{"compound": "anti-Ruddlesden-Popper Ca4Sb2O", "space_group": "I4/mmm", "system": "Fe on Ca's site, site 4c at 0 0.5 0", "method": "r2SCAN+rVV10 with HSE06 band edges", "transition level ε(0/-) measured down from the CBM [eV]": 0.28}
{"compound": "Bi4 O11 V2", "space_group": "#2", "system": "Cl substitutional on O, crystallographic site 2i, (x, y, z) = (0.02, 0.76, 0.49)", "method": "r2SCAN with HSE06 band edges", "remark": "further charges may be stable", "donor ionization energy (+/0) [eV]": 0.49}
{"compound": "O4 Se4 Ti1 Y4", "space_group": "#12", "system": "vacancy on the Se sublattice, crystallographic site 4i, (x, y, z) = (0.12, 0, 0.63)", "method": "DD-RSH-CAM", "remark": "further charges may be stable; By its imaginary polar vibration the perfect crystal would distort at 0 K, and these numbers are for the undistorted form", "transition level ε(2+/+) measured down from the CBM [eV]": 0.29}
{"compound": "Cs1 Ho1 K2 O8 P2", "space_group": "#164", "system": "Zr substitutional on Ho", "method": "r2SCAN with HSE06 band edges", "remark": "4f levels left out", "transition level ε(0/-) measured down from the CBM [eV]": 0.59}
{"compound": "MgSO4·H2O", "space_group": "#15", "system": "Sm substitutional on Mg", "method": "r2SCAN with HSE06 band edges", "remark": "4f levels left out", "transition level ε(-/3-) measured down from the CBM [eV]": 2.03}
{"compound": "Ge1 Hf3 O8", "space_group": "#215", "system": "Cr substitutional on Hf", "method": "r2SCAN with HSE06 band edges", "transition level ε(2-/4-) measured down from the CBM [eV]": 0.40}
{"compound": "Ba1 Nb1 O6 Sb1", "space_group": "#163", "system": "Cr substitutional on Nb", "method": "r2SCAN with HSE06 band edges", "transition level ε(-/2-) measured down from the CBM [eV]": 0.58}
{"compound": "rock-salt SrO", "space_group": "Fm-3m", "system": "Fe on Sr's site", "method": "r2SCAN with HSE06 band edges", "transition level ε(0/-) measured down from the CBM [eV]": 0.40}
{"compound": "ScAlN2", "space_group": "Pmc21", "system": "N on Al's site", "method": "r2SCAN with HSE06 band edges", "transition level ε(3-/4-) measured down from the CBM [eV]": 0.99}
{"compound": "Sr2NbN3", "space_group": "C2/c", "system": "S on N's site, site 8f at 0.17 0.34 0.37", "method": "r2SCAN with HSE06 band edges", "donor ionization energy (+/0) [eV]": 0.89, "transition level ε(0/-) measured down from the CBM [eV]": 0.46}
{"compound": "Ca6HfO8", "space_group": "Fm-3m", "system": "Hf on Ca's site", "method": "r2SCAN with HSE06 band edges", "transition level ε(0/-) measured down from the CBM [eV]": 0.31}
{"compound": "Br2 Zn1", "space_group": "#142", "system": "Cu at an interstitial site", "method": "HSE06 hybrid DFT", "transition level ε(+/-) measured down from the CBM [eV]": 0.92}
{"compound": "brannerite-type CdV2O6", "space_group": "#12", "system": "interstitial Cd", "method": "r2SCAN with HSE06 band edges", "remark": "further charges may be stable", "donor ionization energy (+/0) [eV]": 0.86}
{"compound": "monoclinic SrNb2O6", "system": "F substitutional on O, 4e site (0.25, 0.14, 0.37)", "method": "r2SCAN with HSE06 band edges", "remark": "further charges may be stable", "donor ionization energy (+/0) [eV]": 0.33}
{"compound": "epsilon-Ag2V4O11", "space_group": "#12", "system": "F substitutional on O, crystallographic site 4i, (x, y, z) = (0.18, 0, 0.02)", "method": "r2SCAN with HSE06 band edges", "remark": "further charges may be stable", "donor ionization energy (+/0) [eV]": 0.15}
{"compound": "orthorhombic-I HfO2", "space_group": "#61", "system": "Ta substitutional on Hf", "method": "r2SCAN with HSE06 band edges", "transition level ε(0/-) measured down from the CBM [eV]": 0.83}